DFT results

With r2SCAN, we obtain for Al2B2O11P2 (space group Imm2) an electronic part of the relative permittivity at the r²SCAN level of 1.79. With r2SCAN, we obtain for O3RaTi (space group Cmcm) an electronic part of the relative permittivity at the r²SCAN level of 3.48. With r2SCAN, we obtain for ClKO4 (space group P41212) an electronic part of the relative permittivity at the r²SCAN level of 2.23. Calculations on monoclinic Cu2SiS3 (space group Cc) with r2SCAN yield an electronic part of the relative permittivity at the r²SCAN level of 7.92. Calculations on BaBeI4 (space group P4/nbm) with r2SCAN yield an electronic part of the relative permittivity at the r²SCAN level of 3.72. Calculations on Al2F2O4Si (space group Cm) with r2SCAN yield an electronic part of the relative permittivity at the r²SCAN level of 2.56. With r2SCAN, we obtain for orthorhombic ClO4Rb an electronic part of the relative permittivity at the r²SCAN level of 2.23. Calculations on O6Pa2Sr (space group P63/mcm) with r2SCAN yield an electronic part of the relative permittivity at the r²SCAN level of 3.68. With r2SCAN, we obtain for Hf2O5Pb (space group C2/m) an electronic part of the relative permittivity at the r²SCAN level of 4.91. With r2SCAN, we obtain for LiMgP (space group P-43m) an electronic part of the relative permittivity at the r²SCAN level of 6.07. Calculations on AlNaO8Si3 (space group P-4) with r2SCAN yield an electronic part of the relative permittivity at the r²SCAN level of 2.24. Calculations on BaLaLiO6W (space group P1) with r2SCAN yield an electronic part of the relative permittivity at the r²SCAN level of 4.39. With r2SCAN, we obtain for CaSe2Sn (space group R-3m) an electronic part of the relative permittivity at the r²SCAN level of 8.76. With r2SCAN, we obtain for F12P2Ra (space group P-1) an electronic part of the relative permittivity at the r²SCAN level of 1.99. Calculations on Cs2Si2S5 (space group I-42m) with r2SCAN yield an electronic part of the relative permittivity at the r²SCAN level of 3.51. Calculations on LuAlCl6 (space group R3) with r2SCAN yield an electronic part of the relative permittivity at the r²SCAN level of 2.96.